DFT results

La2Yb2Te5 in P-4m2 | r2SCAN+rVV10 | density: 6.93 g/cm3 | energy above the convex hull of competing phases: 37 meV atom⁻¹ | cohesive energy (E_coh): 4.66 eV per atom | N(EF): 0.71 per eV per atom
TaV2C2 in R-3m | r2SCAN meta-GGA | density: 9.29 g/cm3 | energy above the convex hull of competing phases: 86 meV atom⁻¹ | cohesive energy (E_coh): 7.08 eV per atom | N(EF): 0.43 per eV per atom
AgNO3 in Cmcm, no spin | r2SCAN+U+rVV10 | density: 4.69 g/cm3; vs measured: AgNO3 (orthorhombic, Pbca): density = 4.35 g/cm³
Ba2CaRuSb3 in Cmce | r2SCAN meta-GGA | density: 5.22 g/cm3 | energy above the convex hull of competing phases: 190 meV atom⁻¹ | cohesive energy (E_coh): 3.71 eV per atom